| formula | system | theory | remark | As···Se separation of the attacked centre and the leaving atom [angstrom] | As···N separation of the attacked centre and the guest molecule's N [angstrom] | N–H distance (N from the molecule, H the transferred atom) [angstrom] | Se···H distance (leaving atom to transferred atom) [angstrom] |
|---|---|---|---|---|---|---|---|
| glassy As₂Se₃ | reaction As-Se + NH3 → As-NH2 + H-Se of one molecule with one As-Se bond, with the unreacted molecule near a typical 2.41 Å bond between the As to be attacked (3 Se neighbors) and the leaving Se (2 As neighbors, bond angle 94°) | r2SCAN+rVV10 | a learned potential made the glass; other bonds change too | 2.42 | 4.96 | 1.03 | 4.13 |